Computed values

Crystal & Symmetry & Case & Method & Remark & Result \\
\hline
Mn$_3$Co$_4$Pt & P$\bar{4}$m2, tetragonal & gallium atom occupying a cobalt lattice site (site 3 of 3), 1 in 16 & GGA-PBEsol & doubtful & DOS within ~0.4 eV of E$_F$ 1.182 states/eV per atom; spin polarization ratio near the Fermi energy -31.32 %; net spin magnetisation per cell 5.063 μB; highest spin moment of any atom 2.807 μB \\
HfRh3Ge2 & P63/mmc & Nb substituting for Hf, 1 in 6 & HSE06 hybrid DFT & - & DOS within ~0.4 eV of E$_F$ 0.215 states/eV per atom \\